{"compound": "Li3CuS2", "space_group": "R-3c", "method": "HSE", "calculated least direct gap [eV]": 3.90}
{"compound": "Ni3Zn2Al", "space_group": "P4/mmm", "method": "GGA-PBE", "energy of formation [eV per atom]": -0.39}
{"compound": "BaHg2Bi2", "space_group": "P-3m1", "method": "r²SCAN", "energy of formation [eV per atom]": -0.40}
{"compound": "MnUF6", "space_group": "P2_1/m", "method": "r2SCAN+U", "density [g/cm³]": 6.86}
{"compound": "K2MnF5", "space_group": "P-1", "method": "GGA-PBEsol", "volume [Å³ per atom]": 16.1}
{"compound": "Mg3NiO4", "space_group": "I4/mmm", "method": "r2SCAN+U", "net moment [μB per atom]": 0.00}
{"compound": "L10 FePd", "space_group": "P4/mmm", "lab value": "FePd (disordered fcc, Fm-3m): saturation moment per atom = 1.5 μB (298 K, atomically disordered)", "method": "GGA-PBE", "net moment [μB per atom]": 1.65}
{"compound": "BaMgTe2", "space_group": "P2/m", "method": "HSEsol", "calculated band gap [eV]": 2.22}